Relaxed structures from a DFT study of these cases:
- an O vacancy with added F near the interface of Si4O5N2 on Si(001)
- an O vacancy near the interface of Si4O5N2 on Si(001)

They can include metastable forms and reference structures, such as a clean host or a free molecule. Learned potentials proposed many of the starting structures, and made any amorphous part.

A periodic cell (FH6N22O53Si154, charge -1), relaxed in HSE06:
236
Lattice="11.5491 0 0 0 11.5491 0 -0.5436 -0.5228 28.8671" pbc="T T T"
O 10.934 7.284 0.181
O 0.4 11.346 0.343
O 3.31 11.33 0.363
Si 10.31 11.415 0.54
Si 9.303 3.84 0.578
Si 4.688 7.285 0.595
Si 4.957 11.294 0.631
Si 2.2 3.569 0.669
Si 5.187 3.455 0.834
Si 9.498 7.448 1.027
Si 2.395 7.558 1.093
Si 1.857 11.337 1.156
O 5.808 8.067 1.633
Si 9.573 1.793 1.839
Si 5.459 5.457 1.992
Si 9.571 9.573 1.996
Si 5.486 1.564 2.088
Si 1.803 5.516 2.06
Si 1.857 1.825 2.245
Si 9.365 5.511 2.247
Si 5.594 9.597 2.176
Si 1.836 9.395 2.394
Si 7.576 1.728 3.263
Si 11.372 1.853 3.426
Si 11.402 5.538 3.439
Si 7.359 5.59 3.425
Si 7.612 9.635 3.392
Si 3.675 5.506 3.513
Si 11.363 9.444 3.533
Si 3.726 1.712 3.629
Si 3.758 9.492 3.676
Si 7.505 3.648 4.744
Si 7.51 7.594 4.708
Si 7.59 -0.073 4.808
Si 11.362 7.48 4.821
Si 11.381 11.437 4.79
Si 3.71 3.659 4.934
Si 11.384 3.691 4.878
Si 3.711 7.469 4.862
Si 3.694 11.389 4.997
Si 9.413 7.519 6.142
Si 1.758 3.663 6.246
Si 5.656 3.655 6.228
Si 9.418 3.686 6.173
Si 1.752 7.513 6.181
Si 5.648 7.54 6.183
Si 1.715 11.408 6.22
Si 5.676 11.412 6.218
Si 9.486 11.436 6.186
Si 9.428 5.617 7.546
Si 1.725 9.46 7.523
Si 5.628 9.468 7.549
Si 9.452 9.47 7.506
Si 1.744 1.749 7.601
Si 5.638 1.748 7.597
Si 9.463 1.777 7.575
Si 1.756 5.613 7.58
Si 5.658 5.615 7.556
Si 3.69 1.74 8.921
Si 7.546 1.743 8.948
Si 3.708 5.623 8.918
Si 11.365 5.621 8.926
Si 3.659 9.486 8.867
Si 7.547 9.479 8.909
Si 11.37 9.477 8.893
Si -0.167 1.757 8.95
Si 7.542 5.62 8.953
Si -0.166 -0.176 10.311
Si 3.667 -0.18 10.284
Si 7.532 -0.174 10.324
Si -0.161 3.679 10.285
Si 3.693 3.666 10.259
Si 7.531 3.67 10.275
Si -0.164 7.581 10.267
Si 3.668 7.589 10.252
Si 7.541 7.574 10.281
Si 9.45 3.633 11.611
Si 1.78 3.651 11.633
Si 5.606 3.675 11.627
Si 9.473 7.603 11.626
Si 5.59 7.655 11.608
Si 1.77 -0.179 11.688
Si 5.572 -0.17 11.664
Si 9.465 -0.165 11.684
Si 1.754 7.556 11.652
Si 9.492 5.607 12.833
Si 5.543 5.687 12.84
Si 5.569 1.751 13.016
Si 1.761 5.583 12.958
Si 1.751 1.751 13.058
Si 9.45 1.754 13.053
Si 1.807 9.456 13.082
Si 5.621 9.516 13.114
Si 9.455 9.487 13.079
Si 7.523 5.769 14.029
Si -0.207 5.438 14.247
Si 3.702 5.667 14.302
Si -0.18 1.709 14.44
Si 7.486 1.719 14.38
Si 3.678 1.807 14.435
Si -0.148 9.416 14.405
Si 3.716 9.453 14.528
Si 7.56 9.62 14.518
Si 7.335 3.858 15.279
Si -0.123 7.358 15.535
Si 7.536 7.536 15.58
Si 3.613 3.805 15.741
Si -0.186 -0.233 15.811
Si 3.731 -0.104 15.817
Si -0.264 3.616 15.832
Si 3.742 7.462 15.867
Si 7.617 -0.015 16.061
Si 9.064 3.86 16.751
Si 5.626 4.443 16.788
Si 9.484 7.072 16.779
Si 5.789 6.793 16.944
Si 1.694 6.872 16.925
Si 1.744 0.188 17.024
H 1.73 1.687 17.017
Si 1.705 4.369 17.061
Si 5.568 -0.038 17.319
N 9.285 5.423 17.426
Si 9.677 -0.038 17.48
O 8.29 2.753 17.768
O 1.395 7.832 18.23
O 5.349 10.12 18.219
O 6.035 3.947 18.334
N 5.635 1.348 18.43
N 9.75 7.634 18.414
O 10.232 1.113 18.542
O 1.973 3.712 18.549
O 6.293 6.979 18.5
O 9.467 10.23 18.453
Si 6.892 2.595 18.6
Si 9.683 6.013 18.961
Si 1.837 -0.047 19.361
Si 9.378 8.941 19.422
O 11.114 5.457 19.477
N 3.551 -0.096 19.617
O 3.413 8.675 19.58
Si 4.42 9.95 19.564
Si 1.807 8.374 19.69
Si 4.528 1.329 19.797
N 1.035 1.492 19.948
Si 7.13 7.075 19.89
Si 10.86 1.318 20.045
Si 1.91 3.046 20.03
N 7.792 8.678 20.02
N 1.183 9.991 20.046
O 7.397 2.311 20.1
N 8.47 5.938 20.138
N 3.469 2.529 20.573
O 1.346 7.108 20.681
O 7.546 -0.297 20.831
Si 0.427 5.714 20.832
O 10.374 9.03 20.751
O 5.407 9.717 20.819
O 10.607 -0.014 20.909
O 10.139 2.484 20.916
H 6.122 6.855 20.929
O 1.306 4.302 20.968
Si 7.008 9.748 21.087
Si 7.036 1.193 21.238
Si -0.098 10.191 21.183
N 5.356 1.175 21.34
Si 8.997 5.663 21.749
N 10.73 5.896 22.039
H 2.899 0.52 22.083
Si 3.868 1.618 22.079
O 8.63 4.162 22.22
Si 9.244 2.676 22.28
O 7.976 1.671 22.458
O 8.065 6.704 22.566
O 7.306 9.272 22.613
O 0.547 10.374 22.666
Si 7.212 7.827 23.348
O 5.627 7.452 23.4
O 3.938 2.052 23.644
O 10.148 2.444 23.586
Si 10.933 6.186 23.735
H 1.152 4.684 23.761
O 10.78 7.765 24.094
Si 1.006 10.895 24.166
N 0.827 5.474 24.301
O 2.506 -0.046 24.362
H 7.033 4.409 24.419
O 3.232 8.103 24.352
O 9.608 5.563 24.455
O 0.04 0.554 24.613
Si 4.705 7.532 24.733
Si 3.589 1.043 24.922
N 7.818 7.772 24.945
Si 10.48 1.665 24.963
N 0.877 9.489 25.124
N 7.094 4.992 25.24
O 4.928 0.266 25.387
O 4.61 6.054 25.415
Si 8.371 6.116 25.351
Si 10.907 8.764 25.373
O 9.788 9.918 25.481
O 9.212 0.916 25.631
Si 2.195 8.503 25.556
N 5.363 8.627 25.877
O 11.001 2.777 25.996
Si 1.34 5.541 25.954
Si 7.04 8.847 26.075
N 7.267 10.565 26.056
O 3.067 1.934 26.156
Si 5.716 5.18 26.244
O 1.794 7.07 26.191
O 2.426 4.394 26.28
Si 8.895 11.018 26.287
Si 5.91 -0.066 26.658
O 10.901 7.916 26.74
O 2.945 9.388 26.657
N 5.095 3.679 26.787
Si 3.394 3.308 27.009
N 0.002 5.252 27.009
N 8.875 6.189 26.965
Si 4.425 9.112 27.236
O 6.45 1.316 27.304
Si -0.394 3.617 27.366
Si 10.474 6.515 27.448
O 6.293 6.029 27.531
O 7.454 8.391 27.58
Si 6.062 2.769 27.941
N 5.069 10.585 27.877
O 9.228 11.017 27.875
Si 7.643 6.817 27.993
O 0.707 2.831 28.23
F 3.739 5.72 28.224
O 9.887 3.61 28.331
O 4.326 8.021 28.365
O 7.443 3.411 28.484
H 1.295 7.23 28.607
N 3.177 3.014 28.723
